First-principles data

the [Sn(C2H8N2)(C2H9N2)(OH)]²⁺ complex in water (distorted seesaw, singlet, ligand bound by 3 amine N, protonated at amine N; ligand, in any protonation state: ethylenediamine) was studied in ωB97M-V/SMD//B3LYP-D4 with no outer waters, where its minimum ligand amine N–Sn bond order (Wiberg) equals 0.30, its max. Wiberg bond order Sn···N (ligand amine) equals 0.43 and its WBI of the Sn–O(hydroxide) bond equals 0.56.